First-principles data

With r2SCAN+rVV10, we obtain for MgSrP2O7 in P2_1 a calculated band gap of 5.9 eV.